Calculated properties

| Compound | Space group | System | Theory | Remark | Result |
|---|---|---|---|---|---|
| monoclinic WTiSiGe3 | No. 5 | - | r2SCAN | - | electronic DOS in a window of about ±0.4 eV centered on the Fermi energy 0.358 states/eV per atom |
| monoclinic ordered Cd0.8Hg0.2O | No. 12 | - | HSE06 | - | electronic DOS in a window of about ±0.4 eV centered on the Fermi energy 0.146 states/eV per atom |
| CrB-type NbB | No. 63 | - | PBEsol | - | electronic DOS in a window of about ±0.4 eV centered on the Fermi energy 0.244 states/eV per atom |
| NaAuSe2 | P21/c | (010) surface, 8.4 Å film | HISS | - | EA 4.59 eV |
| trigonal RbIrPoO6 | No. 149 | neutral Li_i, 27-atom supercell | r2SCAN | - | calculated E_LUMO − E_HOMO 0.000 eV |
| tetragonal AgCu2Al2 (100) surface | No. 127 | 7.1 Å slab | r2SCAN | - | nearest-neighbor distance averaged over all atoms 2.552 Å; slab thickness d between the centres of the outermost atoms 6.016 Å; shortest interatomic contact 2.485 Å |
| delta-TiH2 | Fm-3m | (111) surface, 15.2 Å film | LDA | - | work function Φ 4.50 eV |
| monoclinic CoPtSe4 | No. 12 | two-dimensional structure, 1L | PBEsol+DMFT | - | maximum long-time d-shell magnetic moment in the paramagnetic phase 0.184 μB; largest unscreened (instantaneous) d-shell local moment 1.334 μB; quasiparticle mass enhancement factor m*/m_b 1.144 |
| ScWO4 | Cmmm | (010) surface, 6.9 Å film | r2SCAN | - | work function Φ 4.46 eV |
| Hf5MnFe4 | P4/mmm | - | HSE06 | doubtful: the run may have ended in a false, metastable or unconverged electronic or spin state | magnetic moment per atom 0.06 μB/atom |
| monoclinic Y6ScInN8 | No. 10 | Si_N (site 3 of 4), 1 in every 16 substituted | SevenNet-l3i5 (machine-learned potential) | - | energy of substitution 3.69 eV |
| orthorhombic Y4IrSi7 | No. 63 | far configuration | r2SCAN | - | closest separation of the Ir atom pair 4.669 Å |
| monoclinic Ga4AlBAs4Sb2 | No. 8 | - | optB88-vdW | doubtful: it includes the strain energy of another functional's geometry | formation energy referenced to the Imm2 phases of Ga2BAs2Sb and Ga2AlAs2Sb 16.30 meV atom⁻¹ |
| rhombohedral Ta2V3W | No. 166 | neutral Ta_W, 24-atom supercell | HSE06 | - | electronic DOS in a window of about ±0.4 eV centered on the Fermi energy 0.640 states/eV per atom |
| tetragonal La2Zn3MnGe4 | No. 115 | neutral H_i, 30-atom supercell | PBEsol+DMFT | - | maximum long-time d-shell magnetic moment in the paramagnetic phase 3.281 μB; largest unscreened (instantaneous) d-shell local moment 3.463 μB |
| rhombohedral Ta2AlC | No. 160 | neutral H_i, 28-atom simulation cell, with respect to the elemental phases | mBEEF | doubtful: it includes the strain energy of another functional's geometry | ΔE_f 0.26 eV |
| tetragonal Mn3Ir2Pt10Ga | No. 99 | intermediate pair configuration | r2SCAN+rVV10 | doubtful: it includes the strain energy of another functional's geometry | E_int of the pair (< 0 for attraction) 0.161 eV |
| SmNi2Ge2 | I4/mmm | Ga substituting for Ge, 1 in 10 | PBEsol | - | energy of substitution 0.40 eV |
| cubic Cs2RbScAt6 | No. 225 | - | r2SCAN | - | unit-cell parameter a 12.98 Å |
| monoclinic Co3Cu2 | No. 8 | Au_Cu (next to 10 Co and 2 Cu), 1 in every 12 substituted | PBEsol | - | electronic DOS in a window of about ±0.4 eV centered on the Fermi energy 1.022 states/eV per atom; spin polarisation of the electronic states near the Fermi level -62.94 %; net magnetic moment of the simulation cell (spin only) 28.41 μB; highest spin magnetic moment among all atomic sites 1.641 μB |
| hexagonal Fr3As (0001) surface | No. 194 | 22.7 Å slab | r2SCAN+D3(BJ)+SOC | - | calculated bandgap 0.00 eV |
| monoclinic Nb4IrPd3Si4 | No. 6 | neutral Pd_Nb (site 2 of 4), 24-atom simulation cell, with respect to the elemental phases | LDA | doubtful: it includes the strain energy of another functional's geometry | ΔE_f 0.95 eV |
| monoclinic LaPO4 | - | neutral V_La, 24-atom simulation cell, with respect to the elemental phases | PBEsol | - | ΔE_f 15.11 eV |
| hexagonal HfAgZn | No. 189 | - | MACE-MPA-0 (machine-learned potential) | - | K_0 111 GPa |
| monoclinic Sr2LaCu9 | No. 12 | neutral V_Cu (site 1 of 3), 36-atom supercell | r2SCAN | - | electronic DOS in a window of about ±0.4 eV centered on the Fermi energy 0.521 states/eV per atom |
| IrPtGe4 | - | slab cut parallel to the (110) plane, about 8 Å thick, with ruthenium in place of the outermost iridium | HSE06 | - | work function Φ 4.71 eV |
| rhombohedral CaHf3N | No. 166 | - | rMS-RPBEl | - | calculated bandgap 0.00 eV |
| ScI3 | - | Lu substituting for Sc in a sheet, 1 in 8 | HSE06 | - | EA 3.60 eV |
| tetragonal MnNbO4 (100) surface | No. 119 | 7.8 Å slab | PBEsol | - | electronic DOS in a window of about ±0.2 eV centered on the Fermi energy 0.195 states/eV per atom; spin polarisation of the electronic states near the Fermi level 99.97 %; highest spin magnetic moment among all atomic sites 3.645 μB |
| orthorhombic Pb3O4 (100) surface | No. 55 | 17.0 Å slab | r2SCAN | - | E_surf 0.32 J/m2 |
| trigonal HfCo2NiSi5 | No. 156 | Ge_Si (site 5 of 5), 1 in every 20 substituted | AM05 | - | electronic DOS in a window of about ±0.4 eV centered on the Fermi energy 0.384 states/eV per atom |
| Fe3Pt2Pd | - | (101) film, about 10 Å thick ({301} on the underlying tetragonal axes), with Ag for the outermost Pt | PBEsol | - | work function Φ 4.47 eV |